According to r2SCAN+rVV10, wurtzite AlN with B on 8.33% of the cation sites and Y on 8.33% of the cation sites (stress-free, one quasi-random Al40B4Y4N48 cell, single domain) (remark: not checked against measurements) has a C11 of 334 GPa, a C12 of 129 GPa, a C13 of 120 GPa, a C33 of 328 GPa and a C44 of 102 GPa.

At the HSE06 level, wurtzite Al0.75Sc0.25N with compensating vacancies on 4.17% of the cation sites and compensating vacancies on 4.17% of the N sites (stress-free, one quasi-random Al34Sc12N46 cell, single domain) shows a C11 of 291 GPa, a C12 of 141 GPa, a C13 of 110 GPa, a C33 of 170 GPa and a C44 of 99 GPa.

According to LDA, ZrO2:Yb (Pca2₁, 6.25% cation-site substitution, 1.56% of O sites vacant for charge balance) (stress-free, one quasi-random Zr30Yb2O63 cell, single domain, axis 1 the long one and 3 along the polarization as counted from fluorite) (remark: not checked against measurements) has a C11 of 383 GPa, a C22 of 384 GPa, a C33 of 374 GPa, a C23 of 134 GPa, a C13 of 131 GPa and a C12 of 165 GPa.

At the r²SCAN level, magnesium- and zirconium-codoped wurtzite Al0.75Sc0.25N, with 8.33% and 8.33% of cation sites occupied, respectively (stress-free, one quasi-random Al28Sc12Zr4Mg4N48 cell, single domain) (remark: not checked against measurements) shows a C11 of 292 GPa, a C12 of 142 GPa, a C13 of 129 GPa, a C33 of 193 GPa and a C44 of 98 GPa.